Ru(0001)-p(2×2)-O (θ = 1/4, hcp sites), surface Ru atom (bonded to O and 9 Ru, and to Si of the adsorbate; 1.0 Å below the adsorbate-free surface's top heavy atom; one of 2 alike) beside intact adsorbed SiH3, coverage 0.99 per nm² by PBEsol ΔSCF on r2SCAN+rVV10 geometries (remark: its lab check passed, but had no case like this; at best metastable, as a reacted form is lower) => core-level Ru 3d5/2 binding energy (from the Fermi level, calibrated to one measured line) 279.94 eV, core-level Ru 3d5/2 binding-energy shift (relative to the substrate's own line) -0.05 eV